Formula	Case	Functional	Remark	Electronic adsorption energy ΔE_ads, exothermic negative [eV]
F2 on dried a-SiO2, free OH density 1.4 × 10¹⁴ cm⁻², with strained, exposed Si	coverage 0.69 per nm², intact	r2SCAN+rVV10	this method missed its lab check; one small patch, and a learned potential made the glass; the surface is metastable, as it has a lower form; at best metastable, as a reacted form is lower in r2SCAN+rVV10	-0.29
AlCl3/hydroxylated α-Al2O3(0001), bridging OH density 15.3 nm⁻²	coverage 0.73 per nm², intact	RPBE-D3//r2SCAN+rVV10	not checked against measurements; counts from the monomer, though the vapour can be largely dimers	-2.35
Si(100)-(2×1) with one NH2 and one H on each dimer (NH2 all on the same side of the row) and adsorbed ZrCl4	coverage 0.85 per nm², intact	ωB97M-V//r2SCAN+rVV10	not checked against measurements	-2.03